- Al₃W₂Mo intermetallic (P2/m, #10): GGA-PBEsol bulk modulus 180 GPa
- Au2GeTe3 (Cmc21): r2SCAN+D3(BJ) density of states within about 0.4 eV of the Fermi level 0.251 states/eV per atom
- lithium indium phosphide (LiInP) (P3̄m1, #164): r2SCAN meta-GGA formation energy -0.6 eV/atom
- tantalum niobium selenide (TaNb₃Se₂) (P4mm, #99), -3% biaxial strain in the (001) plane: HSE12s+SOC density of states within about 0.2 eV of the Fermi level 0.551 states/eV per atom
- strontium aluminum niobium oxide (Sr₂AlNbO₆) (I4/m, #87): DD-RSH-CAM theoretical smallest direct gap 5.707 eV
- calcium yttrium indium oxide (CaY₂InO) (P4/mmm, #123): GGA-PBEsol density of states within about 0.2 eV of the Fermi level 0.422 states/eV per atom, shear modulus (Hill average) 56.00 GPa, Young's modulus (Hill average) 135.7 GPa, elastic constant C11 159.9 GPa, elastic constant C12 47.58 GPa, elastic constant C13 40.09 GPa
- Ag2 Mg1 O4 Si1 (C2/m, #12): r2SCAN meta-GGA (remark: doubtful) hole mass (harmonic mean over directions) 1.048 m_e
- zinc selenide (ZnSe) (P3m1, #156), +3% biaxial strain in the (0001) plane, other dimensions held: r2SCAN meta-GGA lowest optical phonon at the zone centre (negative if imaginary) 26.60 cm⁻¹, mean electronic relative permittivity 6.440, long-wavelength refractive index (mean over directions) 2.538 [observed: unstrained ZnSe (F-43m): refractive index = 2.41 (infrared); unstrained ZnSe (zincblende, F-43m): electronic permittivity = 6.2 (300 K)]
- tantalum cobalt phosphide (TaCo₂P₂) (P3̄m1, #164): AM05 theoretical band gap 0.0 eV
- indium gallium aluminum oxide (In₅GaAl₂O₁₂) (P1, #1), +1% biaxial strain in the (100) plane: r2SCAN meta-GGA strain normal to the (100) plane -0.986 %
- Li2ClI (I-42d), +3% biaxial strain in the (001) plane: evGW0@PBEsol theoretical smallest direct gap 6.752 eV
- In2 S1 Si1 (R3̄m, #166): HSE06 hybrid DFT density of states within about 0.2 eV of the Fermi level 0.333 states/eV per atom, mean Fermi velocity 9.374 10⁵ m/s